Within SevenNet-l3i5 (machine-learned potential), Nb2TaHfC4 [#65] is found to have a formation energy of -0.70 eV/atom.
Within LAK, LiAt [#216] is found to have a formation energy of -1.33 eV/atom.
LaRbSeTe [#160] was studied in DFT (PBEsol), where its formation energy equals -1.61 eV/atom.
Sc2TiN3 [Immm] was studied in DFT (r2SCAN), where its formation energy equals -2.11 eV/atom.